DFT results

When a parallel-plate capacitor of wurtzite-type AlN(0001) with both Pd(111) plates grounded (8-cation-layer film, fcc Pd electrodes strained to the film's lattice, monodomain, sharp interfaces) is calculated with spin-polarized r2SCAN+rVV10 on geometries relaxed without spin (remark: the same calculation in r2SCAN+rVV10 missed its lab check; includes any change in the interface's bonding), the change in electron Schottky barrier height on polarization reversal (P away from minus toward the electrode) is 0.38 eV.

We ran LDA on r2SCAN+rVV10 geometries on a parallel-plate capacitor of wurtzite-type Al0.67Sc0.33N(0001) with both Al(111) plates grounded (8 cation planes thick, ordered alloy with zigzag chains of the rarer cation, fcc Al strained to fit the film, abrupt single-domain model, with 1/3 N added for each outermost cation at its top interface, at the top electrode) (remark: the same calculation in r2SCAN+rVV10 missed its lab check; an electrode reconstructed; includes any change in the interface's bonding) and found that its change in electron Schottky barrier height on polarization reversal (P away from minus toward the electrode) is -0.02 eV.

When a shorted capacitor of polar (Pca21) Hf0.5Zr0.5O2 (111) between Ru(0001) electrodes (6 cation planes thick, ordered alloy, hcp Ru strained to fit the film, abrupt single-domain model, polarization counted from cubic fluorite, with 1/4 O added for each outermost cation at its top interface, at the top electrode) is calculated with TASK on r2SCAN+rVV10 geometries (remark: the same calculation in r2SCAN+rVV10 missed its lab check; includes any change in the interface's bonding), the change in electron Schottky barrier height on polarization reversal (P away from minus toward the electrode) is -0.08 eV.

We ran PBEsol with a finer k-mesh on r2SCAN+rVV10 geometries on a parallel-plate capacitor of wurtzite-type AlN(0001) with both Al(111) plates grounded (6-cation-layer film, fcc Al electrodes strained to the film's lattice, monodomain, sharp interfaces) (remark: the same calculation in r2SCAN+rVV10 missed its lab check; the film is so thin that its interfaces distort its middle; an electrode reconstructed; includes any change in the interface's bonding) and found that its change in electron Schottky barrier height on polarization reversal (P away from minus toward the electrode) is -0.09 eV.

When a P4mm KNbO3(001) ferroelectric capacitor with RuO2-terminated SrRuO3(001) top and bottom electrodes in short circuit (17 cation layers, KO-terminated, cubic perovskite SrRuO3 strained to match the film, abrupt interfaces, single domain) is calculated with RPBE on r2SCAN+rVV10 geometries (remark: the same calculation in r2SCAN+rVV10 missed its lab check; sensitive to spin; a band edge may be pinned at the Fermi level; includes any change in the interface's bonding), the change in electron Schottky barrier height on polarization reversal (P away from minus toward the electrode) is 0.83 eV.

When an MFM capacitor at 0 V (ferroelectric: tetragonal P4mm BaTiO3 (001), both electrodes: Pt (001)) (TiO2-terminated film of 17 cation planes under -2% biaxial strain, fcc Pt electrodes coherently strained to the film, sharp interfaces, monodomain) is calculated with PBEsol with a finer k-mesh on r2SCAN+rVV10 geometries (remark: the same calculation in r2SCAN+rVV10 missed its lab check; sensitive to the k-mesh; carriers spilled into the film in r2SCAN+rVV10, so barriers and fields reflect a pinned band edge, not the interface; includes any change in the interface's bonding), the change in electron Schottky barrier height on polarization reversal (P away from minus toward the electrode) is 0.57 eV.

When a shorted capacitor of polar (Pca21) Hf0.5Zr0.5O2 (001) between W(110) electrodes (8 cation planes thick, ordered alloy, bcc W strained to fit the film, abrupt single-domain model, polarization counted from cubic fluorite, with 1/2 O removed for each outermost cation at its top interface, at the bottom electrode) is calculated with RPBE on r2SCAN+rVV10 geometries (remark: the same calculation in r2SCAN+rVV10 missed its lab check; includes any change in the interface's bonding), the change in electron Schottky barrier height on polarization reversal (P away from minus toward the electrode) is -0.36 eV.

We ran TASK on r2SCAN+rVV10 geometries on a shorted capacitor of tetragonal (P4mm) PbTiO3 (001) between Pt(001) electrodes (17 cation planes thick, ending in TiO2, fcc Pt strained to fit the film, abrupt single-domain model, with Zr in place of all the outermost cations at its top interface, at the bottom electrode) (remark: the same calculation in r2SCAN+rVV10 missed its lab check; a band edge is near the Fermi level in r2SCAN+rVV10, so carriers may spill into the film; includes any change in the interface's bonding) and found that its change in electron Schottky barrier height on polarization reversal (P away from minus toward the electrode) is 0.62 eV.

When a shorted capacitor of tetragonal (P4mm) PbTiO3 (001) between RuO2-ended SrRuO3(001) electrodes (17 cation planes thick, ending in PbO, cubic perovskite SrRuO3 strained to fit the film, abrupt single-domain model) is calculated with spin-polarized r2SCAN+rVV10 on geometries relaxed without spin (remark: the same calculation in r2SCAN+rVV10 missed its lab check; a band edge is near the Fermi level in r2SCAN+rVV10, so carriers may spill into the film; includes any change in the interface's bonding), the change in electron Schottky barrier height on polarization reversal (P away from minus toward the electrode) is 1.26 eV.

We ran PBEsol on r2SCAN+rVV10 geometries on a shorted FeCAP made of (001)-oriented Pca21 Hf0.5Zr0.5O2 and (111)-oriented, titanium-terminated TiN electrodes (8 cation planes thick, ordered alloy, rock-salt TiN strained to fit the film, abrupt single-domain model, polarization counted from cubic fluorite, with 1/2 F added for each outermost cation at its top interface, at the top electrode) (remark: the same calculation in r2SCAN+rVV10 missed its lab check; sensitive to spin; includes any change in the interface's bonding) and found that its change in electron Schottky barrier height on polarization reversal (P away from minus toward the electrode) is -0.17 eV.

When an MFM capacitor of tetragonal (P4mm) BaTiO3 (001) with its Co-terminated CoAl(001) top and bottom electrodes shorted (16 cation planes thick, ending in TiO2 below and BaO above, CsCl-type CoAl strained to fit the film, abrupt single-domain model, at the bottom electrode) is calculated with spin-polarized r2SCAN+rVV10 on geometries relaxed without spin (remark: the same calculation in r2SCAN+rVV10 missed its lab check; carriers spilled into the film in r2SCAN+rVV10, so barriers and fields reflect a pinned band edge, not the interface; sensitive to spin; includes any change in the interface's bonding), the change in electron Schottky barrier height on polarization reversal (P away from minus toward the electrode) is 0.48 eV.

When a shorted capacitor of polar (Pca21) Hf0.5Zr0.5O2 (001) between Mo(110) electrodes (8 cation planes thick, ordered alloy, bcc Mo strained to fit the film, abrupt single-domain model, polarization counted from cubic fluorite, with Ta in place of all the outermost cations and 1/2 O added for each outermost cation at its top interface, at the top electrode) is calculated with TASK on r2SCAN+rVV10 geometries (remark: the same calculation in r2SCAN+rVV10 missed its lab check; includes any change in the interface's bonding), the change in electron Schottky barrier height on polarization reversal (P away from minus toward the electrode) is 0.83 eV.

When a shorted capacitor of polar (Pca21) HfO2 (001) between LaO-ended LaNiO3(001) electrodes (8 cation planes thick, cubic perovskite LaNiO3 strained to fit the film, abrupt single-domain model, polarization counted from cubic fluorite) is calculated with LDA on r2SCAN+rVV10 geometries (remark: the same calculation in r2SCAN+rVV10 missed its lab check; the electrode is strained by up to 6.6%; an electrode reconstructed; includes any change in the interface's bonding), the change in electron Schottky barrier height on polarization reversal (P away from minus toward the electrode) is 0.30 eV.

When a parallel-plate capacitor of wurtzite-type AlN(0001) with both Pt(001) plates grounded (8-cation-layer film, fcc Pt electrodes strained to the film's lattice, monodomain, sharp interfaces) is calculated with LDA on r2SCAN+rVV10 geometries (remark: the same calculation in r2SCAN+rVV10 missed its lab check; includes any change in the interface's bonding), the change in electron Schottky barrier height on polarization reversal (P away from minus toward the electrode) is -0.12 eV.

We ran r2SCAN+rVV10 on a shorted capacitor of wurtzite Al0.67Sc0.33N (0001) between Ru(0001) electrodes (6 cation planes thick, ordered alloy with zigzag chains of the rarer cation, hcp Ru strained to fit the film, abrupt single-domain model) (remark: this method missed its lab check; the film is so thin that its interfaces distort its middle; includes any change in the interface's bonding) and found that its change in electron Schottky barrier height on polarization reversal (P away from minus toward the electrode) is -0.50 eV, its ferroelectric modulation of the electron barrier height after scaling to a thick film (polarisation away from minus towards the electrode) is -0.48 eV and its effective screening length λ is -0.020 Å.

When a polar o-phase (Pca21) Hf0.5Zr0.5O2 (001) layer between two grounded Si-terminated CoSi2 (001) contacts (8 cation planes thick, ordered alloy, fluorite-type CoSi2 strained to fit the film, abrupt single-domain model, polarization counted from cubic fluorite, with 1 O removed for each outermost cation at its top interface, at the top electrode) is calculated with PBEsol on r2SCAN+rVV10 geometries (remark: the same calculation in r2SCAN+rVV10 missed its lab check; the electrode is strained by up to 5.1%; includes any change in the interface's bonding), the change in electron Schottky barrier height on polarization reversal (P away from minus toward the electrode) is 0.92 eV.

We ran r2SCAN+rVV10 on a parallel-plate capacitor of wurtzite-type GaN(0001) with both Ni(111) plates grounded (8-cation-layer film, fcc Ni electrodes strained to the film's lattice, monodomain, sharp interfaces) (remark: this method missed its lab check; includes any change in the interface's bonding) and found that its change in electron Schottky barrier height on polarization reversal (P away from minus toward the electrode) is -0.53 eV, its ferroelectric modulation of the electron barrier height after scaling to a thick film (polarisation away from minus towards the electrode) is -0.52 eV and its effective screening length λ is -0.017 Å.

When a parallel-plate capacitor of wurtzite-type AlN(0001) with both Ir(111) plates grounded (8-cation-layer film, fcc Ir electrodes strained to the film's lattice, monodomain, sharp interfaces) is calculated with PBEsol on r2SCAN+rVV10 geometries (remark: the same calculation in r2SCAN+rVV10 missed its lab check; includes any change in the interface's bonding), the change in electron Schottky barrier height on polarization reversal (P away from minus toward the electrode) is -0.20 eV.

When an MFM capacitor at 0 V (ferroelectric: tetragonal P4mm BaTiO3 (001), both electrodes: Au (001)) (17 cation planes thick, ending in BaO, fcc Au strained to fit the film, abrupt single-domain model) is calculated with PBEsol with a finer k-mesh on r2SCAN+rVV10 geometries (remark: the same calculation in r2SCAN+rVV10 missed its lab check; includes any change in the interface's bonding), the change in electron Schottky barrier height on polarization reversal (P away from minus toward the electrode) is 0.40 eV.

We ran PBEsol with a finer k-mesh on r2SCAN+rVV10 geometries on a shorted capacitor of wurtzite Al0.67Sc0.33N (0001) between Au(111) electrodes (8 cation planes thick, ordered alloy with zigzag chains of the rarer cation, fcc Au strained to fit the film, abrupt single-domain model) (remark: the same calculation in r2SCAN+rVV10 missed its lab check; an electrode reconstructed; includes any change in the interface's bonding) and found that its change in electron Schottky barrier height on polarization reversal (P away from minus toward the electrode) is 0.65 eV.

We ran TASK on r2SCAN+rVV10 geometries on an MFM capacitor at 0 V (ferroelectric: tetragonal P4mm PbTiO3 (001), both electrodes: Al (001)) (17 cation planes thick, ending in PbO, fcc Al strained to fit the film, abrupt single-domain model) (remark: the same calculation in r2SCAN+rVV10 missed its lab check; sensitive to the k-mesh; a band edge is near the Fermi level in r2SCAN+rVV10, so carriers may spill into the film; includes any change in the interface's bonding) and found that its change in electron Schottky barrier height on polarization reversal (P away from minus toward the electrode) is 0.49 eV.

We ran RPBE on r2SCAN+rVV10 geometries on a shorted capacitor of tetragonal (P4mm) KNbO3 (001) between TiN(001) electrodes (17 cation planes thick, ending in NbO2, rock-salt TiN strained to fit the film, abrupt single-domain model) (remark: the same calculation in r2SCAN+rVV10 missed its lab check; the electrode is strained by up to 6.0%; sensitive to the k-mesh; carriers spilled into the film in r2SCAN+rVV10, so barriers and fields reflect a pinned band edge, not the interface; includes any change in the interface's bonding) and found that its change in electron Schottky barrier height on polarization reversal (P away from minus toward the electrode) is 0.03 eV.

When an MFM capacitor of tetragonal (P4mm) BaTiO3 (001) with its Ru-terminated RuAl(001) top and bottom electrodes shorted (16 cation planes thick, ending in TiO2 below and BaO above, CsCl-type RuAl strained to fit the film, abrupt single-domain model, at the bottom electrode) is calculated with LDA on r2SCAN+rVV10 geometries (remark: the same calculation in r2SCAN+rVV10 missed its lab check; the electrode is strained by up to 5.9%; carriers spilled into the film in r2SCAN+rVV10, so barriers and fields reflect a pinned band edge, not the interface; includes any change in the interface's bonding), the change in electron Schottky barrier height on polarization reversal (P away from minus toward the electrode) is 0.52 eV.

When an MFM capacitor of tetragonal (P4mm) PbTiO3 (001) with its Rh-terminated RhAl(001) top and bottom electrodes shorted (TiO2-terminated film of 17 cation planes, RhAl electrodes (CsCl structure) coherently strained to the film, sharp interfaces, monodomain) is calculated with PBEsol on r2SCAN+rVV10 geometries (remark: the same calculation in r2SCAN+rVV10 missed its lab check; the electrode is strained by up to 7.8%; carriers spilled into the film in r2SCAN+rVV10, so barriers and fields reflect a pinned band edge, not the interface; includes any change in the interface's bonding), the change in electron Schottky barrier height on polarization reversal (P away from minus toward the electrode) is 0.95 eV.

We ran PBEsol with a finer k-mesh on r2SCAN+rVV10 geometries on a shorted capacitor of polar (Pca21) Hf0.5Zr0.5O2 (001) between N-ended MoN(0001) electrodes (8 cation planes thick, ordered alloy, NiAs-type MoN strained to fit the film, abrupt single-domain model, polarization counted from cubic fluorite) (remark: the same calculation in r2SCAN+rVV10 missed its lab check; the electrode is strained by up to 8.1%; an electrode reconstructed; includes any change in the interface's bonding) and found that its change in electron Schottky barrier height on polarization reversal (P away from minus toward the electrode) is -0.35 eV.

When a P4mm BaTiO3(001) ferroelectric capacitor with RuO2-terminated SrRuO3(001) top and bottom electrodes in short circuit (17 cation layers, BaO-terminated, -2% biaxial strain, cubic perovskite SrRuO3 strained to match the film, abrupt interfaces, single domain) is calculated with PBEsol on r2SCAN+rVV10 geometries (remark: the same calculation in r2SCAN+rVV10 missed its lab check; sensitive to spin; carriers spilled into the film in r2SCAN+rVV10, so barriers and fields reflect a pinned band edge, not the interface; includes any change in the interface's bonding), the change in electron Schottky barrier height on polarization reversal (P away from minus toward the electrode) is 1.16 eV.

When a zero-bias junction of w-AlN(0001) with O-terminated RuO2(100) on both sides (8 cation layers, rutile RuO2 strained to match the film, single-domain state) is calculated with LDA on r2SCAN+rVV10 geometries (remark: the same calculation in r2SCAN+rVV10 missed its lab check; an electrode reconstructed; an interface reacted; includes any change in the interface's bonding), the change in electron Schottky barrier height on polarization reversal (P away from minus toward the electrode) is 1.32 eV.

We ran LDA on r2SCAN+rVV10 geometries on a shorted capacitor of polar (Pca21) ZrO2 (001) between Nb(110) electrodes (8 cation planes thick, bcc Nb strained to fit the film, abrupt single-domain model, polarization counted from cubic fluorite) (remark: the same calculation in r2SCAN+rVV10 missed its lab check; includes any change in the interface's bonding) and found that its change in electron Schottky barrier height on polarization reversal (P away from minus toward the electrode) is 0.24 eV.

We ran LDA on r2SCAN+rVV10 geometries on (0001)-oriented wurtzite-type Al0.75Sc0.25N between B-terminated TiB2(0001) electrodes at zero bias (abrupt-interface single-domain slab with 8 cation planes, minority cations forming ordered zigzag chains, film lattice imposed in plane on AlB2-type TiB2) (remark: the same calculation in r2SCAN+rVV10 missed its lab check; the electrode is strained by up to 6.8%; includes any change in the interface's bonding) and found that its change in electron Schottky barrier height on polarization reversal (P away from minus toward the electrode) is -1.20 eV.

When a zero-bias junction of w-Zn0.67Mg0.33O(0001) with Ta-terminated TaN(111) on both sides (monodomain ordered-alloy slab of 8 cation planes, minority cations forming zigzag chains, NaCl-structure TaN strained to be commensurate with the slab) is calculated with PBEsol with a finer k-mesh on r2SCAN+rVV10 geometries (remark: the same calculation in r2SCAN+rVV10 missed its lab check; an interface reacted; carriers spilled into the film in r2SCAN+rVV10, so barriers and fields reflect a pinned band edge, not the interface; includes any change in the interface's bonding), the change in electron Schottky barrier height on polarization reversal (P away from minus toward the electrode) is 0.42 eV.